Within r2SCAN, Sr₂PdSn₂O₈ [C2/m, no. 12] is found to have a phonon cut-off frequency ν_max of 658 cm-1, a highest zone-center longitudinal optical phonon frequency of 658 cm-1, a phonon band center of 346 cm-1, a Debye temperature from the first moment of the phonon density of states of 664 K, a widest gap in the phonon density of states of 0 cm-1 and an E_ZPE of 64.4 meV atom⁻¹.
ScNbO₄ [I4₁/a, no. 88] was studied in r2SCAN, where its phonon cut-off frequency ν_max equals 831 cm-1, its highest zone-center longitudinal optical phonon frequency equals 831 cm-1, its phonon band center equals 379 cm-1, its Debye temperature from the first moment of the phonon density of states equals 726 K, its widest gap in the phonon density of states equals 31 cm-1 and its E_ZPE equals 70.4 meV atom⁻¹.
Within r2SCAN, SrCu₃Sn₄O₁₂ [Im3̄, no. 204] is found to have a phonon cut-off frequency ν_max of 697 cm-1, a highest zone-center longitudinal optical phonon frequency of 692 cm-1, a phonon band center of 349 cm-1, a Debye temperature from the first moment of the phonon density of states of 670 K, a widest gap in the phonon density of states of 30 cm-1 and an E_ZPE of 64.9 meV atom⁻¹.
Within r2SCAN, Ge₂ON₂ [Imm2, no. 44] is found to have a phonon cut-off frequency ν_max of 952 cm-1, a highest zone-center longitudinal optical phonon frequency of 952 cm-1, a phonon band center of 462 cm-1, a Debye temperature from the first moment of the phonon density of states of 887 K, a widest gap in the phonon density of states of 206 cm-1 and an E_ZPE of 86.0 meV atom⁻¹.
Tl₂Pt₂O₇ [Fd3̄m, no. 227] was studied in r2SCAN, where its phonon cut-off frequency ν_max equals 723 cm-1, its phonon band center equals 362 cm-1, its Debye temperature from the first moment of the phonon density of states equals 694 K, its widest gap in the phonon density of states equals 70 cm-1, its E_ZPE equals 67.3 meV atom⁻¹ and its heat capacity per unit mass at constant volume and 298 K equals 0.227 kJ/(kg K).
Ba₂CuWO₆ [I4/mmm, no. 139] was studied in r2SCAN, where its phonon cut-off frequency ν_max equals 819 cm-1, its phonon band center equals 302 cm-1, its Debye temperature from the first moment of the phonon density of states equals 579 K, its widest gap in the phonon density of states equals 60 cm-1, its E_ZPE equals 56.1 meV atom⁻¹ and its heat capacity per unit mass at constant volume and 298 K equals 0.328 kJ/(kg K).
Within r2SCAN, Li2Si3O7 [Pbcm] is found to have a phonon cut-off frequency ν_max of 1265 cm-1, a highest zone-center longitudinal optical phonon frequency of 1265 cm-1, a phonon band center of 530 cm-1, a Debye temperature from the first moment of the phonon density of states of 1016 K, a widest gap in the phonon density of states of 99 cm-1 and an E_ZPE of 98.5 meV atom⁻¹.
Ca2SF2 [P-3m1] was studied in r2SCAN, where its phonon cut-off frequency ν_max equals 439 cm-1, its highest zone-center longitudinal optical phonon frequency equals 439 cm-1, its phonon band center equals 229 cm-1, its Debye temperature from the first moment of the phonon density of states equals 440 K, its widest gap in the phonon density of states equals 0 cm-1 and its E_ZPE equals 42.6 meV atom⁻¹.
Ba₂Ag₂ThSe₅ [C2/m, no. 12] was studied in r2SCAN+rVV10, where its phonon cut-off frequency ν_max equals 206 cm-1, its highest zone-center longitudinal optical phonon frequency equals 206 cm-1, its phonon band center equals 108 cm-1, its Debye temperature from the first moment of the phonon density of states equals 208 K, its widest gap in the phonon density of states equals 0 cm-1 and its E_ZPE equals 20.2 meV atom⁻¹.
CoAl₂Cr₃S₈ [R3m, no. 160] was studied in r2SCAN, where its phonon cut-off frequency ν_max equals 448 cm-1, its highest zone-center longitudinal optical phonon frequency equals 444 cm-1, its phonon band center equals 263 cm-1, its Debye temperature from the first moment of the phonon density of states equals 505 K, its widest gap in the phonon density of states equals 17 cm-1 and its E_ZPE equals 49.0 meV atom⁻¹.
Within r2SCAN, MgTiTeO₆ [P3̄1c, no. 163] is found to have a phonon cut-off frequency ν_max of 760 cm-1, a highest zone-center longitudinal optical phonon frequency of 760 cm-1, a phonon band center of 406 cm-1, a Debye temperature from the first moment of the phonon density of states of 780 K, a widest gap in the phonon density of states of 10 cm-1 and an E_ZPE of 75.6 meV atom⁻¹.
Within r2SCAN+U, In₂CrVO₆ [R3, no. 146] is found to have a phonon cut-off frequency ν_max of 657 cm-1, a highest zone-center longitudinal optical phonon frequency of 646 cm-1, a phonon band center of 358 cm-1, a Debye temperature from the first moment of the phonon density of states of 687 K, a widest gap in the phonon density of states of 24 cm-1 and an E_ZPE of 66.6 meV atom⁻¹.